DFT results

| formula | space group | system | method | remark | result |
|---|---|---|---|---|---|
| chalcopyrite BeSiN2 | I-42d | interstitial H | r²SCAN | - | binding energy Eb of one inserted H atom -3.49 eV; change in cell volume induced by one extra hydrogen atom 2.6 Å³; change in total magnetic moment of the cell on adding one H atom 1 Bohr magnetons |
| BiLi3O6Zn2 | C2/m, #12 | - | HSE06 | - | V/N 10 Å3/atom |
| GaSiCN | P3m1 | (11-20) surface | r²SCAN | - | E_vac − E_VBM 5.5 eV |
| (010) HfSeSi3Ti surface | Cmcm, #63 | - | r²SCAN | on (010), next to Hf and Se | activation barrier Ea for dissociative adsorption of H2(g) calculated with the r2SCAN functional 2.16 eV; DFT-r2SCAN transition-state energy for bond cleavage in H2 2.16 eV; E_ads(dissociated H2, adjacent fragments, r2SCAN) 1.87 eV |